When the (010) surface plane of Gd₂B₃C₂ [Cmmm] (13.6 Å slab) is calculated with HSE, the calculated band gap is 0.00 eV.

When the (112̄0) surface plane of Cs₂Y₂S₃Te [P3m1] (10.3 Å slab) is calculated with HSE, the calculated band gap is 2.40 eV.

When an Al_Sn center in fluorite-type PtSn₂ (1 of 16 replaced) is calculated with GGA-PBEsol, the substitution energy is -0.52 eV.

We ran GGA-PBEsol on Zn substituting for B (next to 2 N) in B5N2P2As [I-4m2] (1 in 25) and found that its substitution energy is 0.38 eV.

When Nb₉Te₄Se₂ [C2/m] is calculated with r²SCAN+D3(BJ), the mean distance from Te to its 5 nearest neighbours is 2.889 Å and the mean distance from Se to its 5 nearest neighbours is 2.701 Å.

When the (001) surface plane of Pb₄SSe₃ [P2₁/m] (12.1 Å slab) is calculated with r²SCAN, the electron affinity is 3.21 eV.

We ran vdW-DF2 on the (010) surface plane of Ba₂Al [C2/m] (9.1 Å slab) (remark: doubtful: it includes the strain energy of another functional's geometry) and found that its surface energy is 0.29 J/m2.

When Mg2Cd2Zn4AsTe7 [P1] (close pair) is calculated with r²SCAN (remark: doubtful: the moment doesn't fit the electron count, so bands are partly filled on this k-mesh), the net spin moment of the cell is 0.589 μB and the largest spin moment on one atom is 0.071 μB.

We ran PET-OMAD-S+D3(BJ) (machine-learned potential) on Bi₂Sb₄Se₄Te₅ [Cm] and found that its shear modulus (Hill average) is 20.57 GPa, its Young's modulus (Hill average) is 53.81 GPa and its Poisson's ratio (Hill average) is 0.308.

When a Rh_Fe center in FeAl₂ [Fddd] (1 of 16 replaced) is calculated with GGA-PBEsol (remark: doubtful: the moment doesn't fit the electron count, so bands are partly filled on this k-mesh), the net spin moment of the cell is 0.853 μB and the largest spin moment on one atom is 0.160 μB.

We ran HSE on Y₂RhAl₄Ge₂ [I4/mmm] and found that its calculated band gap is 0.00 eV.

When CsZn2BO3Cl2 [R32] is calculated with PBEsol+D3, the electron effective mass is 0.48 m_e.

We ran LDA on a Ba_Rb center in RbCuO₂ [C2/c] (1 of 8 replaced) (remark: doubtful: it includes the strain energy of another functional's geometry) and found that its substitution energy is -2.69 eV.

When a two-dimensional crystal of GeTe [P3m1] (3 layers thick) is calculated with HSE (remark: doubtful), the ionization potential is 5.04 eV.

When the (11-20) surface of Rb2O [R-3m] (4.2 Å film) is calculated with PET-OMat-S (machine-learned potential) (remark: doubtful: the cells may differ in a second way, such as a distortion that only some of them made, so their differences needn't come from the stated change), the surface energy is 0.11 J/m2.

When the (100) surface of Li2InSbSe4 [I-4m2] (5.6 Å film) is calculated with GGA-PBEsol, the ionization potential is 4.87 eV.

We ran PET-MAD-S 1.6 (machine-learned potential) on a V_Se× center (site 1 of 4) in a sheet of Hf₃TaSe₈ (36-site supercell, all Δμ = 0 relative to the elemental phases) and found that its formation energy is 3.12 eV.

We ran GGA-PBEsol on Ca₂ZnCdP₂ [P2/m] and found that its calculated band gap is 0.88 eV.

We ran LDA on a Sn_As center (site 4 of 4) in In₂GaPAs₂ [Pm] (1 of 8 replaced) (remark: doubtful: it includes the strain energy of another functional's geometry) and found that its substitution energy is 1.35 eV.

We ran HSE on the (110) surface plane of TiV₂Ir [Ama2] (3.9 Å slab) (remark: doubtful: it includes the strain energy of another functional's geometry) and found that its surface energy is 2.53 J/m2.

We ran r²SCAN+D3(BJ)-ATM on HfTi₄C₂N₃ [I4mm] and found that its volume is 10.2 Å³/atom.

When OsClBr₃ [Cc] is calculated with GGA-PBEsol, the largest spin moment on one atom is 1.335 μB.

When La₄CoSb₂ [Cmmm] is calculated with SevenNet-0 (machine-learned potential) (remark: doubtful: it relaxed to a cell whose proportions differ from the given one's by over 8%), the shear modulus (Hill average) is 12.56 GPa, the Young's modulus (Hill average) is 35.16 GPa, the highest zone-centre vibration of the computed cell is 162.0 cm⁻¹, the Poisson's ratio (Hill average) is 0.400, the longitudinal speed of sound in a polycrystal is 3.336 km/s and the transverse speed of sound in a polycrystal is 1.361 km/s.

When a two-dimensional crystal of Hf₂S₂SeTe [Pm] (2 layers thick) is calculated with PET-OMat-S+D3(BJ) (machine-learned potential), the cleavage energy is 0.42 J/m2.